Computed values

We ran r²SCAN on orthorhombic GaScYN3 [Imm2] and found that its harmonic mean of the directional hole effective masses is 0.496 mₑ. When monoclinic VTiMnSe4 [Cm] (↑↓↑↓ spin order) is calculated with r²SCAN, the magnetic moment is 0.00 Bohr magnetons per atom. We ran HSEsol on monoclinic InAl5P2Bi4 [Cm] and found that its theoretical E_gap is 0.00 eV. When monoclinic Sn4H8N2S2 [C2/c] ((001)-plane biaxial strain: -1%) is calculated with rVV10, the effective mass of electrons is 0.61 mₑ.